DFT results

DFT-PBEsol run on cinnabar-type cadmium telluride, (10-10) slab, 5.2 Å film finished: average nearest-neighbor distance = 2.789 angstrom, distance between the top and bottom atomic planes of the slab = 3.581 angstrom, shortest interatomic distance = 2.781 angstrom
rev-vdW-DF2 run on Mn2P2S3Te3 [Cm], 2D sheet, 2 layers finished: average nearest-neighbor distance = 2.317 angstrom, out-of-plane distance between the outermost atoms = 10.03 angstrom, average spacing between neighboring layers = 6.696 angstrom